[DFT-HSE06] Tl2ThF6 [P-62m]: net magnetization = 0.00 Bohr magnetons per atom
[DFT-r2SCAN] PbZr5Te3Se [P3m1]: net magnetization = 0.00 Bohr magnetons per atom
[DFT-PBE] NaBiO2 [C2/c]: ρ = 6.78 g/cm3, E_hull (compound itself excluded from the hull) = -17 meV/atom, atomisation energy per atom = 3.82 eV atom⁻¹
[r²SCAN+D4] C4H8O5S [Cm]: average volume per atom = 9.5 Å³ per atom
[r²SCAN+rVV10] triclinic K2Mo4O13: formation enthalpy = -2.20 eV atom⁻¹
[r²SCAN+rVV10] Cu2GeTe2Se [Cc]: formation enthalpy = -0.13 eV atom⁻¹
[HSEsol] Cs2LiBiBr6 [Fm-3m]: computed minimum vertical gap between the valence and conduction bands = 4.08 eV, ρ = 4.70 g/cm3, E_hull (compound itself excluded from the hull) = 6 meV/atom
[r²SCAN+rVV10] Cs3MnAs2 [Ibam]: ρ = 4.46 g/cm3, E_hull (compound itself excluded from the hull) = 81 meV/atom, atomisation energy per atom = 2.51 eV atom⁻¹, density of states at the Fermi level = 0.28 per eV per atom
[r²SCAN+rVV10] K3Zn(NO3)Cl4 [Pnma]: shear elastic modulus = 9 GPa, E = 24 GPa
[r²SCAN+U] NiVF8 [P-1]: formation enthalpy = -2.40 eV atom⁻¹
[r²SCAN+rVV10] AuNbI6 [C2/c]: average volume per atom = 38.9 Å³ per atom
[r²SCAN+U] LiFe2F5 [Cmcm]: formation enthalpy = -2.63 eV atom⁻¹